{"formula": "Im3̄m Ta (100)/I4̄2d AgAlTe₂ (101) junction", "xc": "r2SCAN+rVV10", "remark": "this method failed a lab check: work of separation", "work of separation [J/m²]": 2.22}
{"formula": "C2/m TiO (001)/Fm3̄m Cu (100) junction", "xc": "r2SCAN+rVV10", "work of separation [J/m²]": 2.28, "shortest distance across [Å]": 2.07, "contact potential [eV]": -1.74}